First-principles data

With HSE06 on r²SCAN geometries, we obtain for an O atom (bonded to 2 In and 1 Ga; 2.57 Å from the defect) at interstitial H (charge +1; as a hydroxyl; nearest metals Zn at 2.4 Å, In at 2.6 Å, In at 2.7 Å, Zn at 2.9 Å and Zn at 3.0 Å) in InGaZnO4 (amorphous, quench rate = 3 K/ps) (remark: such values missed their lab check; a learned potential made the glass) a ¹⁷O NMR quadrupolar coupling parameter C_Q of 5.91 MHz.
Calculations on the reaction AlH(Cp)* → Al(Cp)* + H* on Al-terminated Al3Ti(110) with optB88-vdW//rev-vdW-DF2 (remark: this method puts whole depositions too far uphill) yield a reaction energy relative to isolated adsorbed species, without coadsorbate interactions of 0.07 eV.
Calculations on the ligand transfer O* + SiF4 → O-SiF3* + F*, which hands F to a top In atom (originally bonded to 5 O) on clean bixbyite In2O3(111) (surface area of 1.78 nm² per cell) with RPBE//r²SCAN+rVV10 (remark: not checked against measurements) yield an adsorption energy before reaction (negative if bound) of -0.01 eV.
Calculations on an In atom (bonded to 5 O at 2.10 to 2.29 Å) in amorphous indium gallium zinc oxide with an atomic ratio of In:Ga:Zn = 2:2:1 (non-defective cell, melt-quench realization 8) with HSE06 on r²SCAN geometries (remark: such values missed their lab check, which had only other elements; a learned potential made the glass) yield a C_Q (e²qQ/h) of ¹¹⁵In of -213 MHz.
With transition-state theory on ωB97M-V//r²SCAN+rVV10, we obtain for the reaction C6H15OSi* + H* → C6H16OSi at a full inhibitor layer of butyl(dimethylamino)dimethylsilane (bound by SiMe2(nBu)(NMe2) + H* → SiC6H15* + C2H7N; 2.7 per nm²) on a-Al2O3 (7.2 OH/nm²) (A = 1.11 nm² per cell) (remark: r2SCAN+rVV10 missed its lab check on layers' densities and losses; one patch of a glass that a learned potential made; the slab has a lower form) an Arrhenius activation energy for the forward reaction (250 °C) of 0.42 eV, a log10 of the forward rate constant in s⁻¹ at 250 °C of 8.8, a decadic logarithm of the reverse reaction rate constant, k in s⁻¹, at 250 °C of 11.3, an EA (Arrhenius) for volatile product desorption at 250 °C of 1.27 eV and a log10 of the first-order rate constant for desorption of the gaseous product in s⁻¹ at 250 °C of 7.2.
With RPBE ΔSCF on r²SCAN+rVV10 geometries, we obtain for a Ti atom (bonded to 4 N, and to Mo of the surface) of intact adsorbed Ti(NMe2)4 on bare Mo(110) (coverage 0.89 per nm²) (remark: not checked against measurements; less sure for a transition metal in a compound) a core-level Ti 2p3/2 binding-energy shift (relative to Ti bonded to 4 N in gaseous Ti(NMe2)4, after adding the adsorbate-free surface's work function) of -1.19 eV.
Calculations on an isolated system of one neutral lithium atom and one neutral cadmium atom (collision: head-on, energy: CM frame, electronic state: lowest found) with scalar-relativistic Hartree-Fock (remark: not checked against measurements) yield a minimum interatomic separation R_min in a collision at 1 eV of 2.179 Å, a minimum interatomic separation R_min in a collision at 3 eV of 1.782 Å, a minimum interatomic separation R_min in a collision at 10 eV of 1.339 Å, a minimum interatomic separation R_min in a collision at 30 eV of 1.026 Å, a minimum interatomic separation R_min in a collision at 100 eV of 0.744 Å and a minimum interatomic separation R_min in a collision at 300 eV of 0.514 Å.
With transition-state theory on r²SCAN+rVV10, we obtain for tetrakis(dimethylamido)hafnium adsorbed on a full inhibitor layer of trichloro(propyl)silane (bound by Si(nPr)Cl3 → SiC3H7Cl2* + Cl*; 2.0 per nm²) on bare copper(111) (A = 1.48 nm² per cell) (remark: not checked against measurements; with estimated vibrations) a log10 k_des (k_des in s⁻¹) for desorption of the intact molecule at 150 °C of 11.6.
Calculations on interstitial B in diamond cubic Si (Fd-3m, cubic) (at the lowest point of the migration energy curve) with PBEsol (remark: a rival form or path lies close; the same calculation in r2SCAN missed its lab check) yield a relaxation volume in charge state +1 with the Fermi level at the valence band maximum of -4.5 Å^3 and a relaxation volume in charge state +1 with the Fermi level at the conduction band minimum of -7.5 Å^3.
With CCSD(T)//PBE0-D3(BJ), we obtain for the gas-phase reaction BMe2(NEt2) → BHMe2 + EtN=CHMe (remark: not checked against measurements) a reaction enthalpy ΔHr at T = 298 K of 209.4 kJ mol⁻¹.
Calculations on gaseous ReF6 with ωB97M-V//ωB97X-D3(BJ) yield a spin multiplicity of the ground state of 2.
Calculations on MoF6 adsorbed on a full inhibitor layer of 3-hexyne (bound by hexyne → C6H9* + ½ H2; 3.4 per nm²) on bare tungsten(110) (A = 1.48 nm² per cell) with transition-state theory on r²SCAN+rVV10 (remark: not checked against measurements; each molecule is taken to wait as the bound ion; the adsorbed precursor is ionized, so this holds only at about one per cell; with estimated vibrations) yield an Arrhenius desorption activation energy of the intact molecule at 400 °C of 1.19 eV, a log10 of the frequency factor for molecular desorption in s⁻¹ at 400 °C of 15.3, a log10 k_des (k_des in s⁻¹) for desorption of the intact molecule at 250 °C of 3.8, a log10 k_des (k_des in s⁻¹) for desorption of the intact molecule at 400 °C of 6.4 and a log10 k_des (k_des in s⁻¹) for desorption of the intact molecule at 550 °C of 8.0.